First-principles data

r2SCAN+rVV10 run on silanol-terminated SiO₂(101) in the α-cristobalite structure, αOH = 4.9 OH/nm² (single silanols only), reaction O-AlMe(OiPr)* + O → O-AlMe(OCMe2)* + OH (hydrogen abstraction by a radical; following O-H* + AlMe2(OiPr) → O-AlMe(OiPr)* + CH4; the grafted Al is bonded to one O and one OH of the surface), 1.63 nm² surface cell finished: zero-point energy correction to the reaction energy from the separated reactants to the separated products = -0.15 eV
r2SCAN+rVV10 run on Cl-covered Si(001)-2×1, reaction SiH3(g) + Cl* → SiH3Cl(g) (abstraction by a radical) at a surface Ge atom next to Si, 2.36 nm² cell finished: zero-point energy correction to the reaction energy from the separated reactants to the separated products = 0.10 eV